DFT results

- a-InZnO (In:Zn = 1:2), Zn atom (neighbours O at 1.97, 2.00, 2.16 and 2.17 Å; H at 1.76 Å; nearest metal Zn at 2.66 Å; 1.76 Å from the defect) at an O vacancy holding one H (charge -1; as H on metal; the missing O was bonded to 2 In and 2 Zn; nearest metals Zn at 1.9 Å, In at 1.9 Å, Zn at 2.4 Å, In at 2.6 Å and Zn at 3.0 Å): LAK ΔSCF on r²SCAN geometries (remark: not checked against measurements; a learned potential made the glass; it may ionize in a larger cell; metals trap two of the electrons, and in HSE06 such forms are almost never as stable as charge +1; without the cell's charged background, about 0.2 eV higher per unit of positive charge) Zn 2p core-level shift (CLS) from the mean Zn binding energy in the pristine film -0.10 eV
- non-crystalline In–Ga–Zn oxide with [In]:[Ga]:[Zn] = 1:3:6, Zn atom (neighbours O at 1.93, 2.00 and 2.01 Å; H at 1.64 Å; nearest metal Zn at 2.93 Å; 1.64 Å from the defect) at an O vacancy holding one H (charge +1; as H on metal; the missing O was bonded to 4 Zn; nearest metals Zn at 1.8 Å, Zn at 2.1 Å, Zn at 2.7 Å, Zn at 2.8 Å and Ga at 3.5 Å): LAK ΔSCF on r²SCAN geometries (remark: not checked against measurements; a learned potential made the glass; without the cell's charged background, about 0.2 eV higher per unit of positive charge) Zn 2p core-level shift (CLS) from the mean Zn binding energy in the pristine film 0.24 eV
- amorphous InGaZnO4 with an amorphous Al2O3 overlayer, Zn atom (bonded to 3 O at 1.92 to 2.22 Å and 1 Ga at 2.45 Å; 1.6 Å from the defect's centre; 0.7 Å into the amorphous InGaZnO4 from the interface) at an O vacancy (charge 0; 0.2 Å into the amorphous InGaZnO4 from the interface) in a stack: HSE06 ΔSCF (remark: atoms' shifts narrowly missed their lab check; one small model of the interface) Zn 2p binding energy shift with respect to the same atom without the defect -0.05 eV
- non-crystalline In–Ga–Zn oxide with [In]:[Ga]:[Zn] = 1:1:4, Zn atom (neighbours O at 1.83, 2.02, 2.07 and 2.07 Å; nearest metal Zn at 2.60 Å; 2.44 Å from the defect) at interstitial H (charge +1; as a hydroxyl; nearest metals Zn at 2.4 Å, Zn at 2.4 Å, Zn at 2.5 Å, Zn at 2.7 Å and In at 2.7 Å): HSE06 ΔSCF on r²SCAN geometries (remark: not checked against measurements; a learned potential made the glass; without the cell's charged background, about 0.2 eV higher per unit of positive charge) Zn 2p core-level shift (CLS) from the mean Zn binding energy in the pristine film 0.57 eV
- a-GaZnO (Ga:Zn = 1:5), Zn atom (neighbours O at 1.88, 1.89 and 1.94 Å; nearest metal Zn at 2.80 Å; 2.35 Å from the defect) at an O vacancy (charge +2; the missing O was bonded to 1 Ga and 3 Zn; nearest metals Zn at 1.8 Å, Zn at 2.1 Å, Zn at 2.3 Å, Ga at 2.5 Å and Zn at 3.2 Å): r²SCAN ΔSCF (remark: not checked against measurements; a learned potential made the glass; without the cell's charged background, about 0.2 eV higher per unit of positive charge) Zn 2p core-level shift (CLS) from the mean Zn binding energy in the pristine film 0.85 eV
- amorphous Ga-Zn oxide (Ga:Zn = 2:1), Zn atom (neighbours O at 1.87, 1.91, 1.94 and 2.14 Å; nearest metal Ga at 2.76 Å), defect-free, quenched sample 4: r²SCAN ΔSCF (remark: not checked against measurements; a learned potential made the glass) Zn 2p core-level shift (CLS) from the mean Zn binding energy in the pristine film 0.25 eV
- non-crystalline In–Ga–Zn oxide with [In]:[Ga]:[Zn] = 2:1:3, Zn atom (neighbours O at 1.96, 1.99 and 1.99 Å; H at 1.65 Å; nearest metal Zn at 2.81 Å; 1.65 Å from the defect) at an O vacancy holding two H (charge +2; as one H on metal and a hydroxyl; the missing O was bonded to 1 Ga and 3 Zn; nearest metals Zn at 1.9 Å, Zn at 2.0 Å, Zn at 2.3 Å, Ga at 3.1 Å and Zn at 3.4 Å): LAK ΔSCF on r²SCAN geometries (remark: not checked against measurements; a learned potential made the glass; without the cell's charged background, about 0.2 eV higher per unit of positive charge) Zn 2p core-level shift (CLS) from the mean Zn binding energy in the pristine film -0.17 eV
- non-crystalline In–Ga–Zn oxide with [In]:[Ga]:[Zn] = 1:3:2, Zn atom (neighbours O at 1.90, 1.93, 1.98 and 2.10 Å; nearest metal Ga at 2.81 Å), pristine structure from quench run 6: HSE06 ΔSCF on r²SCAN geometries (remark: not checked against measurements; a learned potential made the glass) Zn 2p core-level shift (CLS) from the mean Zn binding energy in the pristine film 0.03 eV
- zinc selenide, H_i-Cl_Se, charge 0, atom: Zn with 1 H at 1.69 Å, 3 Se at 2.44 to 2.63 Å and 1 Cl at 2.94 Å, 1.7 Å from the defect: HSE06 ΔSCF on r²SCAN geometries (remark: such values missed their lab check, which had only other elements) Zn 2p core-level binding energy shift from the defect-free crystal -0.05 eV
- amorphous In-Ga-Zn oxide (In:Ga:Zn = 1:1:2), Zn atom (neighbours O at 1.85, 1.97 and 2.10 Å; H at 1.67 Å; nearest metal In at 3.03 Å; 1.67 Å from the defect) at an O vacancy holding one H (charge +1; as H on metal; the missing O was bonded to 2 In and 2 Zn; nearest metals Zn at 1.7 Å, In at 2.2 Å, In at 2.5 Å, Zn at 2.7 Å and Ga at 3.2 Å): LAK ΔSCF on r²SCAN geometries (remark: not checked against measurements; a learned potential made the glass; without the cell's charged background, about 0.2 eV higher per unit of positive charge) Zn 2p core-level shift (CLS) from the mean Zn binding energy in the pristine film 0.41 eV
- a-InZnO (In:Zn = 1:3), Zn atom (neighbours O at 1.91, 2.00, 2.07 and 2.41 Å; H at 1.65 Å; nearest metal Zn at 2.86 Å; 1.65 Å from the defect) at an O vacancy with one H 3.7 Å away (charge -1; as H on metal; the missing O was bonded to 4 Zn; the metals nearest to the vacant site are Zn at 1.3 Å, Zn at 1.7 Å, Zn at 1.7 Å, Zn at 2.8 Å and In at 3.3 Å): LAK ΔSCF on r²SCAN geometries (remark: not checked against measurements; a learned potential made the glass; it may ionize in a larger cell; metals trap two of the electrons, and in HSE06 such forms are almost never as stable as charge +1; includes a lasting rearrangement of the glass; without the cell's charged background, about 0.2 eV higher per unit of positive charge) Zn 2p core-level shift (CLS) from the mean Zn binding energy in the pristine film -0.30 eV
- amorphous In-Ga-Zn oxide (In:Ga:Zn = 1:4:1), nearest metal to an H on metal at an O vacancy holding one H (charge -1; with two electrons trapped on metals): HSE06 ΔSCF on r²SCAN geometries (remark: not checked against measurements; a learned potential made the glass; without the cell's charged background, about 0.2 eV higher per unit of positive charge; some sites may ionize in a larger cell; some sites include a lasting rearrangement of the glass; most sites are probably less stable than at charge +1) minimum Zn 2p core-level shift (CLS) across 6 Zn sites, referenced to the mean Zn binding energy in the defect-free film -0.68 eV, ΔBE(Zn 2p) relative to the Zn mean in the defect-free film (max of 6 Zn sites) 0.49 eV, mean Zn 2p binding-energy shift of the 3 sites coordinated by 3 O and 1 H, referenced to the mean for Zn in the defect-free film 0.08 eV, mean Zn 2p binding-energy shift of the 3 sites coordinated by 4 O and 1 H, referenced to the mean for Zn in the defect-free film -0.11 eV
- amorphous InGaZnO4, Zn atom (with a share of the trapped electrons; neighbours O at 2.03, 2.04 and 2.07 Å; nearest metal In at 2.64 Å; 5.49 Å from the defect) at interstitial H (charge -1; as a hydroxyl; nearest metals Ga at 2.6 Å, Ga at 2.7 Å, In at 2.9 Å, Ga at 3.0 Å and Ga at 3.4 Å): r²SCAN ΔSCF (remark: not checked against measurements; a learned potential made the glass; metals trap two of the electrons, and in HSE06 such forms are almost never as stable as charge +1; includes a lasting rearrangement of the glass; without the cell's charged background, about 0.2 eV higher per unit of positive charge) Zn 2p core-level shift (CLS) from the mean Zn binding energy in the pristine film 0.35 eV
- amorphous In-Zn oxide (In:Zn = 1:5), Zn atom (with a share of the trapped electrons; neighbours O at 1.95 and 1.97 Å; nearest metal Zn at 2.36 Å; 2.09 Å from the defect) at an O vacancy (charge 0; the missing O was bonded to 1 In and 3 Zn; nearest metals Zn at 1.6 Å, Zn at 2.1 Å, Zn at 2.3 Å, In at 2.6 Å and Zn at 3.3 Å): LAK ΔSCF on r²SCAN geometries (remark: not checked against measurements; a learned potential made the glass) Zn 2p core-level shift (CLS) from the mean Zn binding energy in the pristine film 0.52 eV
- non-crystalline In–Ga–Zn oxide with [In]:[Ga]:[Zn] = 3:2:1, Zn atom (neighbours O at 1.97, 1.99 and 2.00 Å; H at 1.71 Å; nearest metal Ga at 3.06 Å; 1.71 Å from the defect) at interstitial H (charge -1; as H on metal; nearest metals Zn at 1.7 Å, In at 1.8 Å, In at 2.6 Å, In at 3.3 Å and Ga at 3.7 Å): LAK ΔSCF on r²SCAN geometries (remark: not checked against measurements; a learned potential made the glass; usually not the lowest form at this charge; without the cell's charged background, about 0.2 eV higher per unit of positive charge) Zn 2p core-level shift (CLS) from the mean Zn binding energy in the pristine film 0.24 eV
- non-crystalline In–Ga–Zn oxide with [In]:[Ga]:[Zn] = 2:3:1, Zn atom (with a share of the trapped electrons; neighbours O at 1.97, 2.00 and 2.10 Å; nearest metal In at 2.54 Å; 1.42 Å from the defect) at an O vacancy (charge 0; the missing O was bonded to 2 In, 1 Ga and 1 Zn; nearest metals Zn at 1.4 Å, In at 1.8 Å, In at 2.3 Å, Ga at 2.7 Å and Ga at 3.8 Å): r²SCAN ΔSCF (remark: not checked against measurements; a learned potential made the glass) Zn 2p core-level shift (CLS) from the mean Zn binding energy in the pristine film 0.33 eV